Computed values

When Au_Al in AlN (defect charge +1, spin moment 3 μ_B, concentration 1·10²⁰ cm⁻³, RTA solution at T = 300 K, neglecting scattering by free electrons and holes) is calculated with HSE06 (partly with r2SCAN force constants) + T-matrix and Boltzmann transport (remark: the same calculation in r2SCAN missed its lab check on dopants that give free carriers; the defect's scattering is probably a little low; leaves out scattering by the defect's spin or reorientation; from a small supercell, whose images affect the defect strongly), the frequency below which phonons carry 50% of the heat is 6.5 THz and the phonon mean free path at 50% cumulative thermal conductivity is 69 nm.

We ran r2SCAN + T-matrix and Boltzmann transport on F_N in BN (F-43m, cubic) (1 × 10²⁰ cm⁻³ defects in the +1 charge state, 1 unpaired electron each, at 300 K in the relaxation time approximation, excluding scattering by free carriers) (remark: this method missed its lab check on dopants that give free carriers; the defect's scattering is probably a little low; leaves out scattering by the defect's spin or reorientation; rough, as an atom is too loosely held to be harmonic) and found that its frequency below which phonons carry 50% of the heat is 11 THz and its phonon mean free path at 50% cumulative thermal conductivity is 100 nm.

We ran r2SCAN + T-matrix and Boltzmann transport on a vacancy on the Si sublattice of Si (charge state +2, free-carrier scattering neglected, defect concentration 1 × 10²⁰ cm⁻³, T = 300 K, RTA) (remark: this method missed its lab check on dopants that give free carriers; the change in the bonds probably reaches beyond the atoms calculated; a lower structure may have been missed; this charge state may not be the stable one; rough, as an atom is too loosely held to be harmonic; sensitive to a small gap between the defect's levels) and found that its frequency below which phonons carry 50% of the heat is 1.5 THz and its phonon mean free path at 50% cumulative thermal conductivity is 530 nm.

When Cl_O in sapphire (Al2O3) (charge state +1, free-carrier scattering neglected, defect concentration 1 × 10²⁰ cm⁻³, T = 300 K, RTA) is calculated with r2SCAN + T-matrix and Boltzmann transport (remark: this method missed its lab check on dopants that give free carriers; the defect's scattering is probably a little low), the frequency below which phonons carry 50% of the heat is 4.4 THz and the phonon mean free path at 50% cumulative thermal conductivity is 63 nm.

We ran HSE06 (partly with r2SCAN force constants) + T-matrix and Boltzmann transport on P_C in 4H-SiC (4H phase, carbon k position, q = +1, 1×10²⁶ defects/m³, 300 K, relaxation-time approx., no scattering by free electrons or holes) (remark: the same calculation in r2SCAN missed its lab check on dopants that give free carriers; the defect's scattering is probably a little low) and found that its frequency below which phonons carry 50% of the heat is 3.9 THz and its phonon mean free path at 50% cumulative thermal conductivity is 1100 nm.

We ran PBEsol (partly with r2SCAN force constants) + T-matrix and Boltzmann transport on Ge_Ga in GaAs (charge state +1, free-carrier scattering neglected, defect concentration 1 × 10²⁰ cm⁻³, T = 300 K, RTA) (remark: the same calculation in r2SCAN missed its lab check on dopants that give free carriers; the defect's scattering is probably a little low) and found that its frequency below which phonons carry 50% of the heat is 1.6 THz and its phonon mean free path at 50% cumulative thermal conductivity is 240 nm.

We ran PBEsol (partly with r2SCAN force constants) + T-matrix and Boltzmann transport on F_P in InP (defect charge +2, F in a relaxed off-site position, scattering by free carriers excluded, 1e20 defects per cm³, at 300 K within the RTA) (remark: the same calculation in r2SCAN missed its lab check on dopants that give free carriers; the defect's scattering is probably a little low; rough, as an atom is too loosely held to be harmonic) and found that its frequency below which phonons carry 50% of the heat is 0.86 THz and its phonon mean free path at 50% cumulative thermal conductivity is 98 nm.

We ran HSE06 (partly with r2SCAN force constants) + T-matrix and Boltzmann transport on P_i in MgO (charge state +3, free-carrier scattering neglected, defect concentration 1 × 10²⁰ cm⁻³, T = 300 K, RTA) (remark: the same calculation in r2SCAN missed its lab check on dopants that give free carriers; the defect's scattering is probably a little low) and found that its frequency below which phonons carry 50% of the heat is 4.7 THz and its phonon mean free path at 50% cumulative thermal conductivity is 23 nm.

We ran HSE06 (partly with r2SCAN force constants) + T-matrix and Boltzmann transport on Si_P in zinc-blende AlP (charge state -1, free-carrier scattering neglected, defect concentration 1 × 10²⁰ cm⁻³, T = 300 K, RTA) (remark: the same calculation in r2SCAN missed its lab check on dopants that give free carriers; the defect's scattering is probably a little low; the change in the bonds probably reaches beyond the atoms calculated) and found that its frequency below which phonons carry 50% of the heat is 2.9 THz and its phonon mean free path at 50% cumulative thermal conductivity is 250 nm.

When F_i in zinc-blende Ge0.5Si0.5 (F-43m, cubic) (modeled as ordered, q = -1 defects at 1E20/cm³, 300 K, single-mode relaxation-time approximation, no phonon scattering by electrons or holes) is calculated with HSE06 (partly with r2SCAN force constants) + T-matrix and Boltzmann transport (remark: the same calculation in r2SCAN missed its lab check on dopants that give free carriers; the real, disordered material conducts heat much less well), the frequency below which phonons carry 50% of the heat is 1.8 THz and the phonon mean free path at 50% cumulative thermal conductivity is 910 nm.

When In_B in cubic BAs (neutral defects, 1 × 10²⁰ cm⁻³, 300 K, RTA) is calculated with r2SCAN + T-matrix and Boltzmann transport (remark: this method missed its lab check), the frequency below which phonons carry 50% of the heat is 4.0 THz and the phonon mean free path at 50% cumulative thermal conductivity is 180 nm.

We ran HSE06 (partly with r2SCAN force constants) + T-matrix and Boltzmann transport on Ta_Al in AlAs (defect conc. 1E20/cm³, zero charge, 2 unpaired e⁻, temp. 300 K, relaxation-time approx.) (remark: the same calculation in r2SCAN missed its lab check; leaves out scattering by the defect's spin or reorientation) and found that its frequency below which phonons carry 50% of the heat is 2.7 THz and its phonon mean free path at 50% cumulative thermal conductivity is 100 nm.

We ran r2SCAN + T-matrix and Boltzmann transport on Zr_In in GaInZnO4 (R3m, rhombohedral) (modeled as ordered, q = +1 defects at 1E20/cm³, 300 K, single-mode relaxation-time approximation, no phonon scattering by electrons or holes) (remark: this method missed its lab check on dopants that give free carriers; the defect's scattering is probably a little low; the change in the bonds probably reaches beyond the atoms calculated; the real, disordered material conducts heat much less well) and found that its frequency below which phonons carry 50% of the heat is 1.7 THz and its phonon mean free path at 50% cumulative thermal conductivity is 200 nm.

When Al_i in diamond (C) (1 × 10²⁰ cm⁻³ defects in the +2 charge state, 1 unpaired electron each, at 300 K in the relaxation time approximation, excluding scattering by free carriers) is calculated with r2SCAN + T-matrix and Boltzmann transport (remark: this method missed its lab check on dopants that give free carriers; leaves out scattering by the defect's spin or reorientation), the frequency below which phonons carry 50% of the heat is 4.5 THz and the phonon mean free path at 50% cumulative thermal conductivity is 2500 nm.

When Al_Hf in monoclinic HfO2 (charge state -1, free-carrier scattering neglected, defect concentration 1 × 10²⁰ cm⁻³, T = 300 K, RTA) is calculated with HSE06 (partly with r2SCAN force constants) + T-matrix and Boltzmann transport (remark: the same calculation in r2SCAN missed its lab check on dopants that give free carriers; the defect's scattering is probably a little low; the host's anharmonic force constants fit less well than usual), the frequency below which phonons carry 50% of the heat is 2.1 THz and the phonon mean free path at 50% cumulative thermal conductivity is 40 nm.

We ran r2SCAN + Boltzmann transport (3- and 4-phonon and isotope scattering) on tetragonal rutile SnO2 (RTA, 300 K) and found that its frequency below which phonons carry 10% of the heat is 0.78 THz, its frequency below which phonons carry 50% of the heat is 3.1 THz and its frequency below which phonons carry 90% of the heat is 7.1 THz.

We ran PBEsol (partly with r2SCAN force constants) + T-matrix and Boltzmann transport on a vacancy on the O sublattice of wurtzite BeO (neutral defects, 1 × 10²⁰ cm⁻³, 300 K, RTA) (remark: the same calculation in r2SCAN missed its lab check; a lower structure may have been missed; this charge state may not be the stable one) and found that its frequency below which phonons carry 50% of the heat is 7.9 THz and its phonon mean free path at 50% cumulative thermal conductivity is 72 nm.